compound; symmetry; case; functional; remark; relative energy E_rel (reference: P63mc ordering) [meV/atom]
InNbC2; P3m1; ordered P3m1 structure with 12% unlike-atom pairs; PBE; doubtful: it includes the strain energy of another functional's geometry; 71.18
ZrSiC2; P3m1; ordered P3m1 structure with 38% unlike-atom pairs; PBE; -; -14.27
Ga2AlN3; P3m1; ordered P3m1 structure with 17% unlike-atom pairs; PET-MAD-S 1.6 (machine-learned potential); -; 0.372